First-principles data

Task: estimate the r2SCAN meta-GGA result for the Sc-Zr-Al compound ScZrAl (P4/nmm).
Answer: shear elastic modulus 48.4 GPa, modulus of elasticity in tension 122 GPa, lateral contraction ratio ν 0.26, ρ_calc 4.30 g cm⁻³, incompressibility K 85.1 GPa and A^U 1.1

Task: estimate the r2SCAN meta-GGA result for the rubidium nickel neptunium sulfide Rb2Ni3NpS6 (Fmmm).
Answer: saturation magnetization 0.12 T

Task: estimate the r2SCAN meta-GGA result for DyCo2B2 (I4/mmm).
Answer: (ρλ)_max (worst transport axis) 18.7 ×10⁻¹⁶ Ω m²

Q: What does r²SCAN+rVV10 give for orpiment (As2S3) (P21/c)?
A: The effective mass of electrons at an angle of 28° to the normal of the (100) plane is 1.3 m_e, the conduction-band effective mass along b is 1.4 m_e and the electron effective mass along a direction 28° from [001] is 2.1 m_e.

Q: What does HSE06 hybrid DFT give for rubidium hexafluorobromate (R-3m)?
A: The computed bandgap is 5.16 eV.

Task: estimate the r2SCAN meta-GGA result for the chromium manganese aluminum carbide CrMnAlC (P-3m1).
Answer: magnetic moment at the Al site -0.06 μ_B

Task: estimate the r2SCAN meta-GGA result for ordered W1.5Mo1.5B2 (Amm2).
Answer: ε2^inter(0.5 eV) 116, ε2^inter(0.75 eV) 74, ε2^inter(1 eV) 42, ε2^inter(1.25 eV) 40, ε2^inter(1.5 eV) 41 and ε2^inter(2 eV) 22

Task: estimate the r2SCAN meta-GGA result for the hafnium iron silicide HfFe2Si2 (Pbcm).
Answer: Hf 5d electron count per atom (filled states) 3.3, Hf 5d-band center vs. EF (occupied states) -3.41 eV, Fe 3d electron count per atom (filled states) 7.0, Fe 3d-band center vs. EF (occupied states) -2.64 eV, Si 3p electron count per atom (filled states) 3.0 and Si 3p-band center vs. EF (occupied states) -4.55 eV

Q: What does r2SCAN meta-GGA give for the La-Y-Au compound LaYAu4 (C2/m)?
A: The electronic DOS at the Fermi energy is 0.45 per eV per atom.

Q: What does r2SCAN meta-GGA give for the Sr-Mg-Zn compound SrMg2Zn (P4/nmm)?
A: The average QTAIM atomic volume of Sr is 22.1 Å3, the average QTAIM atomic volume of Mg is 21.0 Å3 and the average QTAIM atomic volume of Zn is 43.8 Å3.

Q: What does r²SCAN+rVV10 give for Sb4As2Se3 (C2/m)?
A: The 400–700 nm absorption cross section per volume of a sphere in water in the small-particle limit is 9.3 μm²/μm³ and the 700–1350 nm absorption cross section per volume of a sphere in water in the small-particle limit is 2.3 μm²/μm³.

Task: estimate the r2SCAN meta-GGA result for TaRh2Cu (Fm-3m).
Answer: tantalum 5d density of states at the Fermi energy per eV per tantalum atom 0.33, rhodium 4d density of states at the Fermi energy per eV per rhodium atom 0.20 and copper 3d density of states at the Fermi energy per eV per copper atom 0.038

Q: What does r²SCAN+rVV10 shifted to the HSE06 gap give for palladium sulfate (Cc)?
A: The static refractive index n(0) is 1.88, the clamped-ion dielectric permittivity ε(∞) is 3.53, the refractive index at a wavelength of 589 nm is 1.94, the optical anisotropy Δn in the long-wavelength limit is 0.298, the birefringence Δn at 589 nm is 0.360 and the Abbe coefficient is 16.

Task: estimate the r2SCAN meta-GGA result for the Hf-Rh-Ir compound Hf6Rh5Ir (Immm).
Answer: electronic DOS at the Fermi energy 0.73 per eV per atom

Task: estimate the r²SCAN+rVV10 shifted to the HSE06 gap result for CsRb4CuP2 (P63/mmc).
Answer: static refractive index n(0) 2.41, clamped-ion dielectric permittivity ε(∞) 5.82, refractive index at a wavelength of 589 nm 3.23, optical anisotropy Δn in the long-wavelength limit 0.362, birefringence Δn at 589 nm 0.720 and direct optical absorption onset E_onset at 1 μm⁻¹ 1.54 eV

Q: What does r2SCAN meta-GGA give for potassium dicyanamide (P21/c)?
A: The r2SCAN band gap without spin-orbit coupling is 4.18 eV.